First-principles data

r2SCAN gives Ba2Rh3CuP4 (C222, no. 21) an energy of formation of -0.9 eV/atom.
r2SCAN+rVV10 gives Cs3AgF6 (I4/mmm, no. 139) an energy of formation of -2.3 eV/atom.
HSE06 gives pyrochlore cadmium osmate an energy of formation of -1.1 eV/atom.
r2SCAN+rVV10 gives Mn2Sb3O10 (C2/m) an energy of formation of -1.7 eV/atom.
r2SCAN+U gives Mn3F8 (P-1) an energy of formation of -2.8 eV/atom.
r2SCAN predicts that NaOsSiO5 (C2/c, no. 15) has an energy of formation of -2.0 eV/atom.
r2SCAN+rVV10 gives W2MoS (P4/nmm, no. 129) an energy of formation of -0.2 eV/atom.
PBE gives Fe5Rh9Sn5 (I-4, no. 82) an energy of formation of -0.2 eV/atom.
r2SCAN gives Li2MoAl (P4/nmm) an energy of formation of -0.1 eV/atom.
r2SCAN predicts that AgPdF4 (C2/m, no. 12) has an energy of formation of -1.4 eV/atom.
r2SCAN+rVV10 predicts that Ni2PdBr6 (P2/m, no. 10) has an energy of formation of -0.6 eV/atom.
r2SCAN+U predicts that Fe2V3O8 (Cmc2_1, no. 36) has an energy of formation of -2.2 eV/atom.
r2SCAN gives LiSrCa (I4mm, no. 107) an energy of formation of 0.0 eV/atom.
r2SCAN+U predicts that Y2NiCrO6 (P2_1/c, no. 14) has an energy of formation of -2.9 eV/atom.
r2SCAN gives CoAsTe (P2_1/c, no. 14) an energy of formation of -0.2 eV/atom.
PBE predicts that Mn2Fe7Pt3Si8 (P4/mmm, no. 123) has an energy of formation of -0.5 eV/atom.
r2SCAN+rVV10 predicts that CsOH·4H2O (P1, no. 1) has an energy of formation of -1.2 eV/atom.
r2SCAN predicts that Ca2Mg4Ta3N9 (P1, no. 1) has an energy of formation of -1.3 eV/atom.
r2SCAN+U+rVV10 predicts that Na3MoCl6 (sodium hexachloromolybdate(III)) (P-31c, no. 163) has an energy of formation of -1.8 eV/atom.
PBE predicts that AlSbO4 (P21/c) has an energy of formation of -2.0 eV/atom.
r2SCAN+U gives V(P2)(PO4) (P4/n, no. 85) an energy of formation of -1.6 eV/atom.
r2SCAN+rVV10 predicts that Fe2O2F (C2/c, no. 15) has an energy of formation of -1.9 eV/atom.
r2SCAN+U gives brownmillerite-type La2Co2O5 an energy of formation of -2.6 eV/atom.
r2SCAN predicts that double perovskite NaLaMgTeO6 has an energy of formation of -2.4 eV/atom.
PBE predicts that Ta4Ni4OsB2 (Cmmm, no. 65) has an energy of formation of -0.5 eV/atom.
r2SCAN+rVV10 gives Al3AsO6 (R-3, no. 148) an energy of formation of -2.8 eV/atom.
r2SCAN+rVV10 gives (NH4)2V2HCl5 (Pm, no. 6) an energy of formation of -0.9 eV/atom.
r2SCANh predicts that MgP4 (magnesium tetraphosphide) (P2_1/c, no. 14) has an energy of formation of -0.4 eV/atom.
r2SCAN predicts that YScMn4 (F-43m, no. 216) has an energy of formation of -0.1 eV/atom.
PBE+U gives CoCrO(AsO4) (C2/c) an energy of formation of -1.7 eV/atom.
r2SCAN gives Be3Nb2S6 (Pm, no. 6) an energy of formation of -1.2 eV/atom.
r2SCAN gives Co5NiPt2 (P4/mmm, no. 123) an energy of formation of -0.1 eV/atom.